Computed values

Co3Cu4 in No. 44, (010) facet, 8.9 Å thick layer by BLYP → average DOS within approximately ±0.2 eV of the Fermi level 0.971 states/eV per atom, spin polarization around the Fermi energy -67.08 %, maximum site-projected spin moment 1.767 μ_B
Mg2Ir2Al in No. 71, (010) facet, 11.1 Å thick layer by v2-sregTM → average DOS within approximately ±0.2 eV of the Fermi level 0.460 states/eV per atom
Mg3La4Co2 in P2/m by DFT-r2SCAN → average DOS within approximately ±0.2 eV of the Fermi level 0.957 states/eV per atom
NdTe, (001) film, about 10 Å thick, with Mn for the outermost Nd by DFT-r2SCAN (remark: doubtful) → average DOS within approximately ±0.2 eV of the Fermi level 0.632 states/eV per atom
ScGe2 in Cmcm, (001) surface, 7.6 Å film by DFT-PBEsol → average DOS within approximately ±0.2 eV of the Fermi level 0.558 states/eV per atom
LaNiAgSi2 in No. 129 by DFT (LDA) → average DOS within approximately ±0.2 eV of the Fermi level 0.367 states/eV per atom
Sc2HfIn3 in P4/mmm, (110) surface, 8.9 Å film by DFT-r2SCAN → average DOS within approximately ±0.2 eV of the Fermi level 0.863 states/eV per atom
Nb4NiInC2 in No. 187 by DFT-r2SCAN → average DOS within approximately ±0.2 eV of the Fermi level 0.478 states/eV per atom
Ru4CuAl5, thin (110)-oriented layer, film thickness ~9 Å, {310}-oriented with respect to the parent cubic axes, Pt in place of the outermost Ru by DFT-r2SCAN → average DOS within approximately ±0.2 eV of the Fermi level 0.398 states/eV per atom
Ca2Pt2Pd2P3 in No. 119, (100) facet, 8.2 Å thick layer by vdW-DF3-opt2 → average DOS within approximately ±0.2 eV of the Fermi level 0.495 states/eV per atom
Y2PdGe in No. 11, (010) facet, 12.8 Å thick layer by optB88-vdW → average DOS within approximately ±0.2 eV of the Fermi level 0.457 states/eV per atom
W3CrB4 in No. 44, (100) facet, 7.7 Å thick layer by rev-vdW-DF2 → average DOS within approximately ±0.2 eV of the Fermi level 0.678 states/eV per atom
RhNiCu2 in No. 166, (11-20) facet, 7.7 Å thick layer by DFT-HSE06 → average DOS within approximately ±0.2 eV of the Fermi level 0.241 states/eV per atom, spin polarization around the Fermi energy 11.70 %, maximum site-projected spin moment 1.015 μ_B
CoNiB in No. 43, (010) facet, 9.2 Å thick layer by DFT-r2SCAN → average DOS within approximately ±0.2 eV of the Fermi level 0.877 states/eV per atom
Ag2BrCl3 in No. 6, 2D slab, 2-layer slab by HSE06+D3(BJ) → average DOS within approximately ±0.2 eV of the Fermi level 0.641 states/eV per atom
Zr2BiO2 in No. 139 by DFT (LDA) → average DOS within approximately ±0.2 eV of the Fermi level 0.317 states/eV per atom
Pd3Ni in No. 194, (0001) facet, 4.4 Å thick layer by PBEsol+SOC → average DOS within approximately ±0.2 eV of the Fermi level 1.784 states/eV per atom, maximum site-projected spin moment 1.002 μ_B, largest absolute orbital contribution to an atom's magnetic moment 0.113 μ_B
BaNi3 in P63/mmc, (11-20) surface, 10.2 Å film by DFT-PBEsol → average DOS within approximately ±0.2 eV of the Fermi level 1.300 states/eV per atom
Ag3Sn in No. 44, (100) facet, 9.4 Å thick layer by DFT-r2SCAN (remark: doubtful) → average DOS within approximately ±0.2 eV of the Fermi level 0.436 states/eV per atom
HfAuZn4 in No. 191, (11-20) facet, 8.6 Å thick layer by DFT-r2SCAN → average DOS within approximately ±0.2 eV of the Fermi level 0.439 states/eV per atom
ThNiSi in No. 109 by MVS → average DOS within approximately ±0.2 eV of the Fermi level 0.801 states/eV per atom
AgAl3 in P4/nmm, (100) surface, 7.2 Å film by DFT-r2SCAN (remark: doubtful) → average DOS within approximately ±0.2 eV of the Fermi level 0.428 states/eV per atom
Ca5Pd2 in C2/c, (001) surface, 11.3 Å film by DFT-PBEsol → average DOS within approximately ±0.2 eV of the Fermi level 0.595 states/eV per atom
Sc4Ru3Co in No. 139 by HSE03 → average DOS within approximately ±0.2 eV of the Fermi level 0.513 states/eV per atom